First-principles data

O-terminated TiN(111) (1 ML of O on the sites of the next N layer, with H on one third of the O atoms), surface Ti atom (bonded to 2 O and 3 N, and to O of the adsorbate; 1.1 Å below the adsorbate-free surface's top heavy atom; one of 2 alike) beside adsorbed atomic O, 1.08 nm⁻² coverage; PBEsol ΔSCF on r²SCAN+rVV10 geometries (remark: its lab check passed, but had no case like this; an idealized termination; a bond of the surface opens); binding energy offset of the titanium 2p3/2 photoemission peak from the substrate's own peak 0.36 eV
TiSi2(001) (Strukturbericht C54, clean surface), surface Ti atom (bonded to 7 Si, and to Ga of the adsorbate; level with the adsorbate-free surface's top heavy atom) beside reacted GaEt3 (split into C4H10Ga (on Si and Ti) and C2H5 (on Si and Ti)), 0.64 nm⁻² coverage; RPBE ΔSCF on r²SCAN+rVV10 geometries (remark: its lab check passed, but had no case like this; the thin slab distorts; the surface is metastable, as it has a lower form; other products may be lower); binding energy offset of the titanium 2p3/2 photoemission peak from the substrate's own peak 0.55 eV